At the GGA-PBEsol level, trigonal SnSi2Ge3 (space group P3m1, no. 156) (remark: without LO-TO splitting) shows a highest Γ-point phonon frequency of 392 1/cm. At the GGA-PBEsol level, InAuNiSn (space group P3m1) (remark: without LO-TO splitting) shows a highest Γ-point phonon frequency of 230 1/cm. According to MACE-MPA-0 (machine-learned potential), orthorhombic Co3Pd (space group Pmmm, no. 47) (remark: without LO-TO splitting) has a highest Γ-point phonon frequency of 218 1/cm. According to Stillinger-Weber (force field), CdHgZnS3 (space group P3m1) (remark: without LO-TO splitting) has a highest Γ-point phonon frequency of 444 1/cm.